Calculated properties

Q: What does r²SCAN+SOC give for a neutral N vacancy in W2MoN3 (C2) (36-atom cell, from the pure elements) (remark: doubtful: it includes the strain energy of another functional's geometry)?
A: The formation energy E_f is 0.04 eV.

Q: What does r²SCAN+D4 give for the neutral S vacancy (site 1 of 2) in rhombohedral Zn₄HgS₂Te₃ (No. 160) (40-atom cell, from the pure elements)?
A: The formation energy E_f is 4.04 eV.

Q: What does DFT-PBEsol give for a neutral Si self-interstitial in tetragonal Ni₅ZrSi (No. 123) (28-atom cell, from the pure elements)?
A: The formation energy E_f is -0.75 eV.

Q: What does DFT-r2SCAN give for a neutral Ga vacancy (site 6 of 6) in InGa6P2As5 (Cm) (42-atom cell, from the pure elements) (remark: doubtful)?
A: The formation energy E_f is 3.76 eV.

Q: What does DFT-PBEsol give for a neutral Mo antisite on the Ni site in hexagonal Ni₃Mo (No. 194) (24-atom cell, Ni-rich)?
A: The formation energy E_f is 0.57 eV.

Q: What does DFT-r2SCAN give for a neutral La vacancy (next to 1 La, 12 Rh and 3 Sr) in SrLa3Rh8 (R3m) (36-atom cell, from the pure elements)?
A: The formation energy E_f is 2.94 eV.

Q: What does r²SCAN+D3(BJ) give for the neutral Hf vacancy (site 3 of 3) in monoclinic ZrHf₃S₆Se₂ (No. 6) (24-atom cell, from the pure elements)?
A: The formation energy E_f is 7.33 eV.

Task: estimate the DFT-PBEsol result for a neutral C interstitial in AuAl (P4/nmm) (32-atom cell, Al-rich).
Answer: formation energy E_f 2.82 eV

Task: estimate the DFT-PBEsol result for the neutral Cl vacancy in orthorhombic Cu₂LiKCl₄ (No. 23) (32-atom cell, from the pure elements).
Answer: formation energy E_f 3.86 eV

Q: What does PET-OMat-S (machine-learned potential) give for a neutral Cu antisite on the Ag site in tetragonal CuAgRb₂Br₄Cl₂ (No. 139) (40-atom cell, from the pure elements)?
A: The formation energy E_f is -0.21 eV.

Q: What does r²SCAN+rVV10 give for a neutral H interstitial in In5Al2As6Sb (Cm) (28-atom cell, from the pure elements) (remark: doubtful: it includes the strain energy of another functional's geometry)?
A: The formation energy E_f is 1.74 eV.

Q: What does DFT-PBEsol give for a neutral Au vacancy in Ag2AuVS4 (I-42m) (32-atom cell, from the pure elements)?
A: The formation energy E_f is 0.16 eV.

Q: What does PET-MAD-S 1.6 (machine-learned potential) give for the neutral Se vacancy in tetragonal Ga₂AuSe₄ (No. 111) (28-atom cell, from the pure elements)?
A: The formation energy E_f is 1.30 eV.

Task: estimate the MACE-MPA-0 (machine-learned potential) result for a neutral Mo antisite on the W site in tetragonal Mo₃WN₂ (No. 115) (24-atom cell, from the pure elements).
Answer: formation energy E_f -0.29 eV

Task: estimate the PET-MAD-S 1.6 (machine-learned potential) result for a neutral C interstitial in La8Ge5As (I-4) (28-atom cell, from the pure elements).
Answer: formation energy E_f 1.36 eV

Q: What does GAM give for a neutral interstitial N atom in trigonal CaSrSi (No. 157) (27-atom cell, from the pure elements) (remark: doubtful: it includes the strain energy of another functional's geometry)?
A: The formation energy E_f is -0.75 eV.

Q: What does DFT-PBEsol give for a neutral Y antisite on the Te site in tetragonal SnY₅Te₄ (No. 87) (30-atom cell, from the pure elements)?
A: The formation energy E_f is 5.16 eV.

Task: estimate the DFT-PBEsol result for a neutral Si-on-Ge antisite (site 2 of 5) in Ge5Si4C (Imm2) (50-atom cell, from the pure elements).
Answer: formation energy E_f -0.06 eV

Q: What does DFT-HSE06 give for a neutral Se vacancy (site 2 of 3) in Hg3Se2Te (Pmm2) (24-atom cell, from the pure elements) (remark: doubtful: it includes the strain energy of another functional's geometry)?
A: The formation energy E_f is 1.45 eV.

Task: estimate the DFT-r2SCAN result for the neutral Ba vacancy (10-fold site) in orthorhombic Ba₂As (No. 62) (24-atom cell, As-rich).
Answer: formation energy E_f -1.47 eV

Task: estimate the LAK result for a neutral interstitial Li atom in monoclinic AgCsPSe₃ (No. 14) (24-atom cell, from the pure elements) (remark: doubtful: it includes the strain energy of another functional's geometry).
Answer: formation energy E_f 0.14 eV

Task: estimate the DFT-HSE06 result for a neutral Cl vacancy (site 1 of 2) in Rb2PdCl3I (Amm2) (28-atom cell, from the pure elements) (remark: doubtful: it includes the strain energy of another functional's geometry).
Answer: formation energy E_f 2.23 eV

Q: What does optB86b-vdW give for the neutral Hf vacancy (9-fold site) in orthorhombic MoTaHf₂Si₂ (No. 31) (24-atom cell, from the pure elements) (remark: doubtful: it includes the strain energy of another functional's geometry)?
A: The formation energy E_f is 4.95 eV.

Q: What does r²SCAN+rVV10 give for the neutral Ge vacancy (site 1 of 9) in monoclinic Ge₉Si₅ (No. 8) (42-atom cell, Si-rich) (remark: doubtful: it includes the strain energy of another functional's geometry)?
A: The formation energy E_f is 3.19 eV.

Q: What does DFT-HSE06 give for a neutral Te vacancy (site 5 of 7) in MgCd3Hg3Te7 (Cm) (42-atom cell, from the pure elements) (remark: doubtful: it includes the strain energy of another functional's geometry)?
A: The formation energy E_f is 2.58 eV.

Task: estimate the MS-PBEl result for a neutral Ga antisite on the In site (site 1 of 2) in monoclinic GaIn₄Te₃Se₂ (No. 12) (30-atom cell, from the pure elements) (remark: doubtful: it includes the strain energy of another functional's geometry).
Answer: formation energy E_f 0.19 eV

Q: What does DFT-HSE06 give for the neutral vanadium vacancy in rhombohedral RhV₃Hf₂ (No. 166) (24-atom cell, from the pure elements) (remark: doubtful: it includes the strain energy of another functional's geometry)?
A: The formation energy E_f is 3.26 eV.

Task: estimate the SevenNet-l3i5 (machine-learned potential) result for the neutral Cu vacancy (4-fold site) in rhombohedral Cu₃Mn₃Se₈ (No. 166) (28-atom cell, from the pure elements).
Answer: formation energy E_f 0.50 eV

Task: estimate the WC result for a neutral Ge self-interstitial in orthorhombic CoGeTe (No. 61) (24-atom cell, from the pure elements) (remark: doubtful: it includes the strain energy of another functional's geometry).
Answer: formation energy E_f 3.07 eV

Task: estimate the r²SCAN+rVV10 result for a neutral Ga antisite on the As site (site 5 of 7) in rhombohedral AlGa₇As₇Sb (No. 160) (48-atom cell, from the pure elements) (remark: doubtful: it includes the strain energy of another functional's geometry).
Answer: formation energy E_f 2.22 eV

Task: estimate the DFT-HSE06 result for a neutral Sn vacancy (next to 3 Si and 1 Sn) in Sn2Si5 (C2/m) (42-atom cell, Sn-rich) (remark: doubtful: it includes the strain energy of another functional's geometry).
Answer: formation energy E_f 3.75 eV

Q: What does PET-OMat-S (machine-learned potential) give for a neutral Co antisite on the Fe site in tetragonal Ni₇Co₂Fe₂Mn (No. 115) (48-atom cell, from the pure elements)?
A: The formation energy E_f is 0.35 eV.